Q: What does DD-RSH-CAM give for InGa2AlAs4 (space group Pmm2, orthorhombic)?
A: The calculated band-gap energy is 1.36 eV.

Q: What does PBEsol give for Pb2Ag2SeTeF2 (space group P4mm, tetragonal)?
A: The calculated band-gap energy is 0.96 eV.

Q: What does HSE06 give for La2YLuPSbBi2 (space group Pm)?
A: The calculated band-gap energy is 0.00 eV.

Task: estimate the HSE06 result for MgHf2Au3 (space group P4/mmm, tetragonal) (7.5 GPa).
Answer: calculated band-gap energy 0.00 eV

Task: estimate the GW (G₀W₀@PBE) result for rock-salt MgSe (+3.6% shear, axes [110] and [001]).
Answer: calculated band-gap energy 2.76 eV
Experiment gives unstrained MgSe (zincblende, F-43m) a band gap of 4.0 eV.

Task: estimate the rev-vdW-DF2 result for Pt3SSe5 (space group P3m1, trigonal).
Answer: calculated band-gap energy 0.00 eV

Task: estimate the HISS result for stannite Ag2CoSnS4 (biaxially strained by -1.6% in the (100) plane).
Answer: calculated band-gap energy 2.20 eV

Task: estimate the HISS result for Y2PtCu (space group Amm2, orthorhombic) (lattice parameters set to La2PtCu values).
Answer: calculated band-gap energy 0.00 eV